Calculated properties

formula & system & method & remark & result \\
\hline
elementary step OH* + * → H* + O* on Ru(0001) with 11.8 O/nm² pre-adsorbed & in-plane cell area 1.02 nm² & harmonic transition-state theory on r²SCAN+rVV10//rev-vdW-DF2 & the same calculation in rev-vdW-DF2 missed its lab check on clean surfaces' barriers; the layer rearranges into a higher form than its reference, and a lower one may exist & log10 of the forward rate constant in s⁻¹ at 200 °C -1.5; log10 of the forward rate constant in s⁻¹ at 300 °C 1.0; log10 of the forward rate constant in s⁻¹ at 400 °C 2.8; 300 °C reverse rate constant per site at unit coverages, log10(k/s⁻¹) 3.2 \\
loss of one I atom from adsorbed SiFI3 to the surface, forming SiFI2* and I*, on Si-terminated MoSi2(112) in the tetragonal phase & - & harmonic transition-state theory on optB88-vdW//rev-vdW-DF2 & the same calculation in rev-vdW-DF2 missed its lab check on barriers; an adsorbate has partly split & log10 of the forward rate constant in s⁻¹ at 200 °C 11.8; log10 of the forward rate constant in s⁻¹ at 300 °C 11.9; log10 of the forward rate constant in s⁻¹ at 400 °C 11.9 \\